Simulation summary

Task: estimate the TASK result for InAlSe3 (space group R3m).
Answer: directionally averaged hole effective mass (harmonic mean) 1.100 m_e

Task: estimate the rVV10 result for a sheet of Y2CI2 (space group P-3m1) (1 layer).
Answer: directionally averaged hole effective mass (harmonic mean) 0.350 m_e